{"formula": "Ga5RuU", "sg": "P4/mmm, #123", "case": "[001] axis strained uniaxially by +2.4%", "xc": "PBEsol", "unit-cell parameter a [Å]": 4.252, "unit-cell parameter c [Å]": 6.832, "calculated density [g/cm^3]": 9.246, "mean distance to the closest neighbouring atom [Å]": 2.647, "shortest U–neighbor distance in the first coordination shell [Å]": 2.958, "longest U bond length in the first coordination shell [Å]": 3.416, "lab value": "unstrained Ga5RuU (HoGa5Co type, P4/mmm): c = 6.8 Å"}
{"formula": "Al3Ni2Ru4Ti2Si", "sg": "I4mm, #107", "case": "(001)-plane biaxial strain: -3%", "xc": "r2SCAN", "unit-cell parameter a [Å]": 4.141, "unit-cell parameter c [Å]": 17.64, "calculated density [g/cm^3]": 7.974, "mean distance to the closest neighbouring atom [Å]": 2.504, "shortest Al–neighbor distance in the first coordination shell [Å]": 2.484, "longest Al bond length in the first coordination shell [Å]": 3.068}
{"formula": "Mg2Sn5ZnO8", "sg": "P4mm", "xc": "rev-vdW-DF2", "unit-cell parameter a [Å]": 3.905, "unit-cell parameter c [Å]": 17.37, "calculated density [g/cm^3]": 5.240, "mean distance to the closest neighbouring atom [Å]": 2.137}
{"formula": "AuPt4Mn5", "sg": "P4/mmm, #123", "case": "treated as non-magnetic", "xc": "r2SCAN", "unit-cell parameter a [Å]": 2.629, "unit-cell parameter c [Å]": 18.99, "calculated density [g/cm^3]": 15.85, "mean distance to the closest neighbouring atom [Å]": 2.627}